crystal, symmetry, method, remark, average altermagnetic spin splitting (HSE06) [eV]
alpha-Cr2O3, -, a test of r2SCAN's magnetic order (no splitting calculated), -, 0.000
MnHfO2F2, I4_1md, a study of an altermagnet's splitting in HSE06 (with r2SCAN+U's k-mesh correction), from a coarse k-mesh, 0.054
TlCoCl3, P6_3/mmc, a test of r2SCAN+U's magnetic order (no splitting calculated), -, 0.000
V3NF5, Pmn2_1, a study of an altermagnet's splitting in HSE06 (with r2SCAN's k-mesh correction), -, 0.039
BaRu2O6, P-31m, a test of r2SCAN's magnetic order (no splitting calculated), -, 0.000
NaPr2OsO6, P2_1/c, a study of an altermagnet's splitting in HSE06 (with r2SCAN's k-mesh correction), from a coarse k-mesh, 0.015
AgHgMnCl5, Cc, a test of r2SCAN+rVV10's magnetic order (no splitting calculated), -, 0.000
Ba2Cu(PO4)2, C2/m, a test of r2SCAN's magnetic order (no splitting calculated), -, 0.000
KCuFeF6, Cc, a test of r2SCAN's magnetic order (no splitting calculated), -, 0.000
MnCrS2, Pmma, a test of r2SCAN's magnetic order (no splitting calculated), -, 0.000
Cu2(CO3)Br2, C2, a study of an altermagnet's splitting in HSE06 (with r2SCAN+rVV10's k-mesh correction), from a coarse k-mesh, 0.097
K4ScCr2F12, Fdd2, a study of an altermagnet's splitting in HSE06 (with r2SCAN+U's k-mesh correction), from a coarse k-mesh, 0.092
LiCuFe2S4, Fmm2, a study of an altermagnet's splitting in HSE06 (with r2SCAN's k-mesh correction), -, 0.099
Fe2O(PO4), C2/c, a study of an altermagnet's splitting in HSE06 (with r2SCAN+U's k-mesh correction), from a coarse k-mesh, 0.304
Mg4Ni2PtO8, I4/mmm, a study of an altermagnet's splitting in HSE06 (with r2SCAN+U's k-mesh correction), -, 0.073
4H hexagonal perovskite BaCrO3, -, a test of r2SCAN+U's magnetic order (no splitting calculated), -, 0.000
CsSr2Cr2F11, I4/mmm, a test of r2SCAN+U's magnetic order (no splitting calculated), -, 0.000
CoFe2O2F4, P4_2/mnm, a study of an altermagnet's splitting in HSE06 (with r2SCAN+U's k-mesh correction), -, 0.103
CoMnO2(OH)2, Fdd2, a study of an altermagnet's splitting in HSE06 (with r2SCAN+U's k-mesh correction), -, 0.065
WCl4, P-1, a test of r2SCAN+U+rVV10's magnetic order (no splitting calculated), -, 0.000
MnFeVO5, C2/c, a study of an altermagnet's splitting in HSE06 (with r2SCAN+U's k-mesh correction), from a coarse k-mesh, 0.125
FeScO2(OH)2, Fdd2, a study of an altermagnet's splitting in HSE06 (with r2SCAN+U's k-mesh correction), -, 0.081
Mn2CrBrCl5, Pmn2_1, a study of an altermagnet's splitting in HSE06 (with r2SCAN+U's k-mesh correction), -, 0.122
Fe2OF4, I-42m, a study of an altermagnet's splitting in HSE06 (with r2SCAN+U's k-mesh correction), -, 0.054